PBEsol+D3(BJ) predicts that monoclinic Sn2STe3 (P2/m) has a density of states within about 0.4 eV of the Fermi level of 0.502 states/eV per atom.
PET-MAD-S 1.6+D3(BJ) (machine-learned potential) predicts that orthorhombic CdIn2Se4 (cadmium indium selenide) (Aem2) has a volume of 28.6 Å³/atom.
DFT-PBEsol gives a (010)-cut slab of SrCaH4 (≈14-Å-thick layer with the outermost H substituted by Br, indices in the ordered crystal's lattice basis) an electron affinity of 2.80 eV.
DFT-PBE predicts that KRbAl2Ge2O8 (P3) (remark: doubtful) has a hole mass (harmonic mean over directions) of 2.401 m_e.
DFT-PBE predicts that the Ga_{i} (q = 0) defect in wurtzite gallium nitride (P63mc) (Ga-rich environment, 36 atoms per supercell) (remark: doubtful: it includes the strain energy of another functional's geometry) has a formation energy of 9.59 eV.
PBE+D3 predicts that the Si_{P} defect in monoclinic In3Ga3P2As4 (P2) (substituted fraction x = 1/4) (remark: doubtful: it includes the strain energy of another functional's geometry) has a substitution energy of 1.48 eV.
HSE06@PBE gives a (10-10)-cut slab of InN (indium nitride) (about 12 Å thick, with aluminum in place of the outermost indium) an electron affinity of 4.78 eV.
DFT-PBEsol gives rhombohedral TaV2B6 (R-3m) a density of states within about 0.4 eV of the Fermi level of 0.416 states/eV per atom and an energy of mixing from VB2 and TaB2 in the P6/mmm structure of 20.79 meV/atom.